Ti6PdIn intermetallic (space group #200), palladium-site platinum, 1 of 4 replaced by rVV10 → ΔE_sub -1.17 eV
barium polonide (space group #225), barium-site rubidium, 1 of 16 replaced by r2SCAN → ΔE_sub 2.77 eV
rubidium sodium magnesium phosphide RbNaMg2P2 (space group #99), rubidium-site strontium, 1 of 8 replaced by r²SCAN+D3(BJ)-ATM → ΔE_sub 0.17 eV
yttrium platinum palladium germanide Y2Pt3PdGe4 (space group #21), platinum-site copper (4-fold site), 1 of 9 replaced by r2SCAN → ΔE_sub 1.04 eV
bismuth nitride BiN9 (space group #2), nitrogen-site oxygen (site 1 of 9), 1 of 36 replaced by rVV10 → ΔE_sub -0.47 eV
K2NiF4-type calcium orthosilicate, calcium-site potassium, 1 of 10 replaced by MACE-MPA-0 (machine-learned potential) → ΔE_sub 3.55 eV
rock-salt plutonium monosulphide, sulfur-site nitrogen, 1 of 16 replaced by PET-OMat-S (machine-learned potential) → ΔE_sub 1.55 eV
B20 ruthenium monosilicide, silicon-site zinc, 1 of 16 replaced by PBEsol → ΔE_sub 1.61 eV
Pd5BiSe (space group P4/mmm), Pb substituting for Bi, 1 in 4 by PET-OMAD-S (machine-learned potential) → ΔE_sub -0.14 eV
tantalum ruthenium phosphide TaRuP (space group #62), ruthenium-site iridium, 1 of 8 replaced by HSE06 → ΔE_sub 0.28 eV
triclinic La2W2O9, tungsten-site potassium (5-fold site), 1 of 4 replaced by r2SCAN (remark: doubtful) → ΔE_sub 12.81 eV
hafnium zirconium titanium nitride HfZr4TiN6 (space group #156), zirconium-site molybdenum (site 1 of 4), 1 of 16 replaced by r²SCAN+rVV10+SOC → ΔE_sub 3.29 eV
strontium orthogermanate (space group #14), oxygen-site sulfur (site 1 of 4), 1 of 16 replaced by PBEsol → ΔE_sub 2.69 eV
ScCoIn5 intermetallic (space group #123), cobalt-site copper, 1 of 4 replaced by r2SCAN (remark: doubtful) → ΔE_sub 0.18 eV
Mg2AuAg intermetallic (space group #225), magnesium-site cadmium, 1 of 16 replaced by PBEsol → ΔE_sub 0.51 eV
Sc12InAl3 intermetallic (space group #123), aluminum-site cadmium (site 2 of 2), 1 of 6 replaced by HSE06 → ΔE_sub 0.45 eV
Hf5TiN6 (space group R32), Pb substituting for Hf (site 1 of 2), 1 in 20 by HSE06 → ΔE_sub 7.43 eV
D022 niobium trialuminide, aluminum-site tungsten (site 2 of 2), 1 of 27 replaced by HSE06 (remark: doubtful: it includes the strain energy of another functional's geometry) → ΔE_sub 3.00 eV
BaSrPt intermetallic (space group #216), platinum-site copper, 1 of 8 replaced by r2SCAN (remark: doubtful) → ΔE_sub 2.40 eV
silver cadmium tin telluride Ag2CdSnTe4 (space group #121), tellurium-site selenium, 1 of 16 replaced by r2SCAN → ΔE_sub -0.22 eV
La3ScZn4 intermetallic (space group #123), scandium-site titanium, 1 of 4 replaced by r²SCAN+SOC → ΔE_sub 0.58 eV
rock-salt burnt lime, oxygen-site arsenic, 1 of 16 replaced by HSE06 (remark: doubtful: it includes the strain energy of another functional's geometry) → ΔE_sub 8.36 eV
hafnium titanium niobium nitride HfTi5Nb2N8 (space group #139), titanium-site molybdenum (site 1 of 2), 1 of 10 replaced by r²SCAN-L (remark: doubtful: it includes the strain energy of another functional's geometry) → ΔE_sub 2.98 eV
MgCd5SeTe5 (space group Pm), P substituting for Te (site 1 of 5), 1 in 10 by HSE06 (remark: doubtful: the run may have ended in a false, metastable or unconverged electronic or spin state) → ΔE_sub 2.07 eV